First-principles data

When one impact of a neutral 25 eV F atom on bare m-HfO2(-111) surface (incident along the normal, aimed at a point 0.1 Å from the highest Hf atom, on a line that passes 1.69 Å from O at the top and 0.10 Å from Hf 0.9 Å below the top, slab at 0 K) is calculated with r2SCAN molecular dynamics (remark: the pseudopotentials make the closest collision's repulsion too high; one trajectory, not a mean), the greatest depth of the F (below the host's highest atom, negative above it) is -0.31 Å, the closest approach of the projectile to any Hf atom is 1.23 Å and the closest approach of the projectile to any O atom is 1.77 Å.